compound  symmetry  case  theory  solution energy of Cr [eV]  Cr dissolution enthalpy under solute-saturated conditions [eV]  ΔV per Cr atom [Å³]
NiIr3  I4/mmm  Cr at infinite dilution  DFT (r2SCAN)  -0.89  0.23  1.2
beta-Nb2C  P-31m  dilute Cr solute  DFT (r2SCAN)  1.21  1.21  -4.6
B27 HfB  -  Cr at infinite dilution  DFT (r2SCAN)  1.48  1.48  -7.1
HfTi2C3  Immm  Cr at infinite dilution  DFT (r2SCAN)  0.52  0.52  -7.0